clean NiSi(010) surface (indexed in Pnma with b as the shortest axis), surface Ni atom (bonded to 5 Si, and to Cr of the adsorbate; 0.1 Å above the adsorbate-free surface's top heavy atom) beside reacted Cr(CO)6 (split into C5CrO5 (on Ni and Si) and CO (on Ni)), coverage 0.89 per nm²
functional: PBEsol ΔSCF on r²SCAN+rVV10 geometries
remark: its lab check passed, but had no case like this; the thin slab distorts; the surface is metastable, as it has a lower form; its calibration, in a metal, may not carry over; other products may be lower
BE(Ni 2p3/2) relative to the Fermi edge with single-line experimental calibration: 852.96 eV